Within r2SCAN molecular dynamics, one impact of a neutral 15 eV Ar atom on amorphous SiO2 with 4.1 Si-CH3 per nm² (θ = 0°, impact point 0.1 Å from the centre of the largest gap among the topmost atoms, trajectory 1.83 Å from O 1.7 Å beneath the top and 1.53 Å from O 2.5 Å beneath the top, T = 0 K) (remark: the total energy wasn't well conserved; one trajectory, not a mean; a learned potential made the glass) is found to have a maximum E_recoil over all O atoms of the slab of 1.72 eV, a maximum E_recoil over all Si atoms of the slab of 0.79 eV, a maximum E_recoil over all C atoms of the slab of 0.13 eV and a maximum E_recoil over all H atoms of the slab of 0.09 eV.